DFT results

1. zinc-blende aluminum arsenide, (110) surface, thickness t = 22.3 Å: LAK valence band maximum below the vacuum level 5.67 eV [measured: AlAs (F-43m): ionisation energy = 6 eV]
2. antifluorite potassium selenide (Fm-3m, cubic): HSE06@PBE theoretical largest energy gap near the Fermi level 3.168 eV, theoretical HOMO-LUMO gap 3.168 eV
3. Al1 Cr1 S4 Zn1 (Imma, orthorhombic): PBEsol largest on-site spin moment 2.692 μ_B
4. Ge2 Sc2 Se1 Te4 (Cm, monoclinic): rSCAN theoretical band gap 0.74 eV
5. Cu (copper), (001)-oriented slab, about 7 Å thick, with aluminum in place of the outermost copper: PBE DOS near E_F (about ±0.2 eV) 0.484 states/eV per atom
6. rutile germania (P4₂/mnm, tetragonal), (001) surface, thickness t = 5.8 Å: SevenNet-l3i5 (machine-learned potential) surface energy σ 0.92 J m-2
7. Hf1 O4 Sn1 (P2₁/c, monoclinic), (010) surface, thickness t = 7.2 Å: SevenNet-l3i5 (machine-learned potential) surface energy σ 1.21 J m-2
8. CO2 (P3121), (0001) surface, 6.1 Å film: PBE0@PBE valence band maximum below the vacuum level 11.01 eV